Task: estimate the r²SCAN+rVV10 with HSE06 band edges result for rhombohedral NaScO₂(10-14) deposited on monoclinic Zn₂V₂O₇(021).
Answer: valence band lineup (NaScO₂ measured from Zn₂V₂O₇) 1.25 eV and conduction band lineup (NaScO₂ measured from Zn₂V₂O₇) 3.58 eV

Q: What does r²SCAN+rVV10 with HSE06 band edges give for low-BaSi₂O₅(100) deposited on tetragonal BaS₃(101)?
A: The valence band lineup (BaSi₂O₅ measured from BaS₃) is -2.14 eV and the conduction band lineup (BaSi₂O₅ measured from BaS₃) is 2.09 eV.

Q: What does r²SCAN+rVV10 with HSE06 band edges give for rhombohedral Ca₂PI(10-14) deposited on cubic YNiBi(110)?
A: The valence band lineup (Ca₂PI measured from YNiBi) is -1.47 eV and the conduction band lineup (Ca₂PI measured from YNiBi) is 0.64 eV.

Task: estimate the r²SCAN+rVV10 with HSE06 band edges result for cubic Mg₃NF₃(100) deposited on rhombohedral TlSbTe₂(10-14).
Answer: valence band lineup (Mg₃NF₃ measured from TlSbTe₂) -2.33 eV